## TiZrGe (P$\bar{6}$2m), (10$\bar{1}$0) surface, 12.2 Å thick
PBEsol results
surface energy γ: 2.39 J/m²

## Zn$_3$AuIr$_2$ (P4/mmm), (101) surface, 11.6 Å thick
LDA results
remark: doubtful: it includes the strain energy of another functional's geometry
surface energy γ: 2.32 J/m²

## AlPd$_3$ (I4/mcm), (101) surface, 8.9 Å thick
HISS results
remark: doubtful: it includes the strain energy of another functional's geometry
surface energy γ: 1.43 J/m²

## NiLaAs$_2$ (P4/nmm), (100) surface, 7.9 Å thick
PET-OMat-S (machine-learned potential) results
surface energy γ: 0.74 J/m²

## Fe$_2$PrSi$_2$ (I4/mmm), (101) surface, 7.3 Å thick
PET-OMat-S (machine-learned potential) results
surface energy γ: 1.83 J/m²

## Co$_2$TiP$_2$ (P$\bar{3}$m1), (11$\bar{2}$0) surface, 3.6 Å thick
PBEsol results
surface energy γ: 2.09 J/m²

## CsHSe (R3m), (11$\bar{2}$0) surface, 16.8 Å thick
PET-OMat-S (machine-learned potential) results
surface energy γ: 0.13 J/m²

## ThCr2Si2-type Ir$_2$GdSi$_2$, (100) surface, 4.0 Å thick
HSE06 results
remark: not the ground state; doubtful: it includes the strain energy of another functional's geometry
surface energy γ: 2.27 J/m²

## InCuSrSe$_3$ (P2$_1$/m), (010) surface, 4.0 Å thick
HSE06 results
surface energy γ: 0.26 J/m²

## CoLaSb$_2$ (P4/nmm), (101) surface, 11.9 Å thick
PBEsol results
surface energy γ: 0.85 J/m²

## CaLa2ThN4 (I4/mmm), (100) surface, 5.1 Å film
r2SCAN+D4 results
surface energy γ: 0.73 J/m²

## SrHN (Cmcm), (100) surface, 12.9 Å thick
SCAN results
remark: doubtful: it includes the strain energy of another functional's geometry
surface energy γ: 0.51 J/m²